Task: estimate the PBEsol+DMFT result for VZr₂Se₃S₃ (No. 1).
Answer: largest long-lived d-shell local moment in the paramagnetic state 1.128 Bohr magnetons, largest unscreened (instantaneous) d-shell local moment 1.971 Bohr magnetons and quasiparticle mass enhancement 1/Z 2.056

Q: What does r2SCAN give for Pt2Te (P63/mmc) (+3% uniaxial strain along [1-100]) (remark: without LO-TO splitting)?
A: The highest Γ-point phonon frequency is 162 cm⁻¹.

Q: What does PBEsol give for AuCu₅ (No. 123)?
A: The out-of-plane (c-axis) ρλ product is 7.858 10⁻¹⁶ Ω m².

Q: What does GLLB-SC give for chalcopyrite zinc tin phosphide (biaxial ε∥ = +0.8%, (100) plane)?
A: The calculated min. direct gap is 1.486 eV.
Measurements on ZnSnP2 (chalcopyrite, I-42d) find a band gap of 1.45 eV (300 K, direct, undoped).

Task: estimate the r2SCAN result for CdAlAsSe (No. 160) (remark: without LO-TO splitting).
Answer: highest Γ-point phonon frequency 345 cm⁻¹

Task: estimate the PBEsol result for NaCa₂SbO (No. 123).
Answer: lowest ω_opt(Γ) (< 0 if imaginary) 124.0 cm⁻¹

Q: What does HSEsol give for TiNb₂MoN₄ (No. 156)?
A: The calculated energy band gap is 0.00 eV.

Task: estimate the r²SCAN+D3(BJ)-ATM result for TaPt₃Zn₂ (No. 123).
Answer: E_form -0.66 eV atom⁻¹